Simulation summary

## near-interface O vacancy with incorporated H in the Al₂O₃/Ge(001) stack, depth 0.4 Å into a-Al₂O₃ above interface 1, the upper Ge(001) face
hybrid DFT (HSE06) results
remark: one site in one model; includes a wider rearrangement of the stack; its rebonding leaves an atom further out short of a bond; this method missed its lab check
transition level above valence band of Ge (+1/-1): 0.64 eV

## regular Ge-Ge bond + H near the GeO₂/Ge(001) interface (model 2), distance from interface 1 into the Ge: 0.0 Å
HISS results
remark: one site in one model; a metastable level in HSE06; the same calculation in HSE06 missed its lab check
transition level above valence band of Ge (0/-1): 0.36 eV